DFT results

According to r²SCAN+rVV10, the ligand transfer O* + SOCl2 → O-SOCl* + Cl*, which hands Cl to a top Ga atom (originally bonded to 3 O) on bare β-Ga2O3(010) (1.37 nm² cell) (remark: the surface is metastable, as it has a lower form) has a QTAIM charge of the reacting Ga atom in the transition state of 1.85 e, a QTAIM charge of the reacting O atom in the transition state of -1.15 e, a QTAIM charge of the reacting S atom in the transition state of 1.79 e and a QTAIM charge of the reacting Cl atom in the transition state of -0.39 e.
At the r²SCAN+rVV10 level, the reaction OH* + H* → O* + H2(g) (elimination from an adsorbed fragment; the group's H leaves with the other site's H) at two neighbouring top atoms (Ga-OH and Ga-H) on H-passivated GaN(0001), except at the reaction site (H adatoms at 0.75 per surface atom, 1.05 nm² cell) (remark: the surface rearranged as it relaxed) shows a Bader net atomic charge on the reacting Ga atom, transition state of 1.68 e and a Bader net atomic charge on the reacting O atom, transition state of -1.25 e.